Simulation summary

Compound & Space group & Case & Functional & Remark & Substitution energy [eV] \\
\hline
rhombohedral Nb$_3$Mo$_3$CoAl & R3, no. 146 & point defect $\mathrm{Pd_{Co}}$, on 1 of 4 sublattice sites & GGA-PBEsol & - & -0.34 \\
tetragonal RbLiTe & P4/nmm, no. 129 & point defect $\mathrm{Ba_{Rb}}$, on 1 of 16 sublattice sites & MS1 & doubtful: it includes the strain energy of another functional's geometry & 0.69 \\
hexagonal KSrSb & P6$_3$/mmc, no. 194 & point defect $\mathrm{Cs_{K}}$, on 1 of 16 sublattice sites & rev-vdW-DF2 & doubtful: it includes the strain energy of another functional's geometry & 0.31 \\
tetragonal NpSi$_3$ & P4/mmm, no. 123 & point defect $\mathrm{Sr_{Np}}$, on 1 of 8 sublattice sites & r²SCAN & doubtful & 2.62 \\
CuAu-type copper indium sulfide & - & point defect $\mathrm{Si_{In}}$, on 1 of 8 sublattice sites & PET-OMat-S (machine-learned potential) & - & 0.85 \\
orthorhombic InGaB$_2$P$_4$ & Amm2, no. 38 & point defect $\mathrm{Pb_{In}}$, on 1 of 4 sublattice sites & DFT-LDA & doubtful: it includes the strain energy of another functional's geometry & 1.81 \\
tetragonal Sr$_3$BeN$_2$O & P4/mmm, no. 123 & point defect $\mathrm{Li_{Be}}$, on 1 of 4 sublattice sites & MS1 & - & 2.78 \\
monoclinic Ti$_2$Mo$_3$Si$_4$ & P2$_1$/c, no. 14 & point defect $\mathrm{As_{Si}}$ (next to 4 Mo, 1 Si and 4 Ti), on 1 of 16 sublattice sites & vdW-DF2 & doubtful: it includes the strain energy of another functional's geometry & 0.76 \\
triclinic Mg$_2$Cd$_2$STe$_3$ & P1, no. 1 & point defect $\mathrm{As_{Te}}$ (next to 3 Cd and 1 Mg), on 1 of 12 sublattice sites & HSE & doubtful: it includes the strain energy of another functional's geometry & 2.07 \\
trigonal YSc$_3$In$_2$N$_6$ & P$\bar{3}$m1, no. 164 & point defect $\mathrm{Sn_{In}}$, on 1 of 8 sublattice sites & GGA-PBEsol & - & 0.30 \\
monoclinic Ag$_2$HgSnSTe$_3$ & Cm, no. 8 & point defect $\mathrm{Ge_{Sn}}$, on 1 of 4 sublattice sites & r²SCAN & - & 0.41 \\
Pb4Cd2SnTe7 & Cm & Sb substituting for Pb (site 2 of 4), 1 in 12 & DFT-LDA & - & 0.74 \\
tetragonal LaIr$_2$B$_2$N & I4/mmm, no. 139 & point defect $\mathrm{S_{N}}$, on 1 of 5 sublattice sites & GGA-PBEsol & - & 0.86 \\
Mn5Si3-type Zr$_5$Si$_3$ & P6$_3$/mcm, no. 193 & point defect $\mathrm{Zn_{Si}}$, on 1 of 12 sublattice sites & HSE & doubtful & 1.96 \\
cubic Fe$_2$Al$_3$Si & Fd$\bar{3}$m, no. 227 & point defect $\mathrm{Sb_{Fe}}$, on 1 of 8 sublattice sites & r²SCAN & doubtful & 3.86 \\
monoclinic Cu2SiS3 & Cc & Sb substituting for Si, 1 in 6 & r2SCAN+D4 & doubtful: it includes the strain energy of another functional's geometry & 2.18 \\
Ruddlesden-Popper K3Zn2F7 & - & Rb substituting for K (12-fold site), 1 in 6 & r²SCAN & - & 0.10 \\
rhombohedral Hf$_2$CrMn$_3$ & R$\bar{3}$m, no. 166 & point defect $\mathrm{Ti_{Mn}}$, on 1 of 12 sublattice sites & MACE-MPA-0 (machine-learned potential) & - & 0.80 \\
trigonal Hf$_2$Pd$_3$In & P$\bar{3}$m1, no. 164 & point defect $\mathrm{Cd_{In}}$, on 1 of 6 sublattice sites & GGA-PBEsol & - & 0.32 \\
cubic Na$_3$TeF & Pm$\bar{3}$m, no. 221 & point defect $\mathrm{I_{Te}}$, on 1 of 8 sublattice sites & r²SCAN & doubtful & 1.74 \\
TiNbCo5Al & P4/mmm & Zr substituting for Ti, 1 in 4 & r²SCAN & - & 1.00 \\
cubic RhNiAuIn & F$\bar{4}$3m, no. 216 & point defect $\mathrm{Cd_{Au}}$, on 1 of 8 sublattice sites & vdW-DF3-opt1 & doubtful: it includes the strain energy of another functional's geometry & -0.27 \\
hexagonal Hf$_3$Ti$_7$Ga$_3$Sb$_3$ & P$\bar{6}$2m, no. 189 & point defect $\mathrm{Ge_{Sb}}$, on 1 of 6 sublattice sites & GGA-PBEsol & - & -0.51 \\
Ca2Nb2O7 & Fd-3m & Rh substituting for Nb, 1 in 8 & r2SCAN+D3(BJ) & doubtful: it includes the strain energy of another functional's geometry & 8.48 \\